With rev-vdW-DF2, we obtain for the band of the twist of CH2 bonded to C and S (mixed with the rock of CH3 bonded to C; the lower in wavenumber of 2 such; one mode per cell) at the reacting site after the step EtSH → SEt* + H* (EtSH dissociates at a bond to H) on bare Cu(111) (0.9 nm² cell) (remark: such values missed their lab check in r2SCAN+rVV10; the product may have lower forms) a harmonic vibrational frequency of 976 cm^-1. Calculations on gaseous PF2Cl⁻ (doublet, anion of: chlorodifluorophosphine) with ωB97X-D3(BJ) yield a harmonic wave number ν̃ of vibration 1 of 6 in order of increasing energy of 89 cm^-1, a harmonic wave number ν̃ of vibration 2 of 6 in order of increasing energy of 146 cm^-1, a harmonic wave number ν̃ of vibration 3 of 6 in order of increasing energy of 190 cm^-1, a harmonic wave number ν̃ of vibration 4 of 6 in order of increasing energy of 381 cm^-1, a harmonic wave number ν̃ of vibration 5 of 6 in order of increasing energy of 610 cm^-1 and a harmonic wave number ν̃ of vibration 6 of 6 in order of increasing energy of 806 cm^-1. Calculations on the oxidation of Si(SiH3)2(OH)–GeH3 (SiGe model cluster) at the Si–Ge bond by CH3COOOH(aq) (3 extra explicit H2O, [etchant] = 1 M, multistep oxidation pathway) with ωB97M-V/SMD//B3LYP-D4 (remark: this method missed its lab check; ωB97M-V's barriers for Ge and SiGe are far above those from measured etch rates) yield a gas-phase electronic contribution to the activation free energy at 25 °C of 21.6 kJ/mol, a continuum solvation contribution to ΔG‡ at 25 °C of 3.3 kJ/mol, a ZPE correction to the activation free energy at 25 °C of 3.8 kJ/mol, a ΔH_therm contribution to ΔG‡(25 °C) of -2.5 kJ/mol and a contribution of the entropy of activation to ΔG‡ at 25 °C (−TΔS‡) of 61.8 kJ/mol. Calculations on two-step (AB) thermal ALD of Rh on single-crystal Rh(211), A = Rh(CH2CHCH2)3, B = CH3OH (doses: 10 Pa for 2 s then 100 Pa for 10 s, with 5 s purges) with a mean-field microkinetic model on r²SCAN+rVV10//rev-vdW-DF2 (worse than guessing on published processes) (remark: this model missed its lab check; every site acts as a step edge in the model; the precursor already loosens a ligand as it lands; the model has no sink for the precursor's carbon, so any that stays limits growth; the slab's lower magnetic state isn't used; no growth of Rh, with solid C favoured; that may be false, as this functional puts deposition too far uphill) yield a net Rh GPC at 100 °C of 0.00 atoms/nm², a net Rh GPC at 200 °C of 0.00 atoms/nm², a net Rh GPC at 300 °C of 0.00 atoms/nm² and a net Rh GPC at 400 °C of 0.00 atoms/nm². Calculations on a substrate-free HfO2 film with a thickness of 6 cation layers, cut parallel to the (001) plane of the polar Pca21 crystal (polar axis along c, uptake of 2 HF per face per 26 Å² cell, face polarity as cut) with r²SCAN+rVV10 (remark: not checked against measurements; the film left that phase as it relaxed, and what it became depends on the search; rough, as the bare film leaves this phase) yield an energy of adsorption on the initially bare film, per HF (negative when energetically favoured) of -2.354 eV. With LAK on r²SCAN geometries, we obtain for an O atom (bonded to 3 In and 1 Ga; 3.12 Å from the defect) at interstitial H (charge -1; as a hydroxyl; nearest metals In at 2.3 Å, Zn at 2.4 Å, In at 2.5 Å, Zn at 2.5 Å and In at 2.7 Å) in In-Ga-Zn oxide (amorphous, 4:1:1 metal atomic ratio) (remark: such values missed their lab check; a learned potential made the glass; it may ionize in a larger cell; metals trap two of the electrons, and in HSE06 such forms are almost never as stable as charge +1) a ¹⁷O quadrupolar coupling constant C_Q of -3.24 MHz. Calculations on gaseous SnF(OH)⁺ (doublet, cation of: fluoro(hydroxo)tin) with ωB97X-D3(BJ) yield a Sn partial atomic charge (Hirshfeld) of 1.15 e, a F partial atomic charge (Hirshfeld) of -0.18 e, a Hirshfeld charge of the hydroxo ligand of 0.03 e, a Hirshfeld spin density on Sn of 0.52, a Hirshfeld spin density on F of 0.14 and a Hirshfeld spin population of the OH ligand of 0.35. With transition-state theory on rev-vdW-DF2//r²SCAN+rVV10, we obtain for the reaction [C5H7O2]* + Ru(cymene)(chd) → [C5H7O2]Ru(cymene)* + chd (Ru(cymene)(chd) = (1,3-cyclohexadiene)(p-cymene)ruthenium) at a full inhibitor layer of acetylacetone (enol) (bound by Hacac → C5H7O2* + ½ H2; 2.5 per nm²) on bare Ru(0001) (1.57 nm² cell, gas at 10 Pa) (remark: not checked against measurements; from a constrained structure, not a true saddle; other bonds change too; the products lie above the transition state; with estimated vibrations) a log10 of net reaction events per site per second at 150 °C, disregarding competing reactions of -26.9, a log10 of net reaction events per site per second at 250 °C, disregarding competing reactions of -21.8 and a log10 of net reaction events per site per second at 350 °C, disregarding competing reactions of -18.3.